First-principles data

Q: What does r2SCAN+rVV10 give for a surface Pt atom (bonded to 9 Pt, and to N of the adsorbate; 0.1 Å above the adsorbate-free surface's top heavy atom; one of 3 alike) beside the adsorbed product of the step NH2* → NH* + H* (earlier: NH2 is adsorbed alone) on bare Pt(111) (coverage 0.94 per nm²) (remark: the program warned about the relaxation's electronic state; the product may have lower forms)?
A: The shortest bond length Pt-Pt is 2.71 Å, the longest bond length Pt-Pt is 2.97 Å and the bond length Pt-N (to the adsorbate) is 1.99 Å.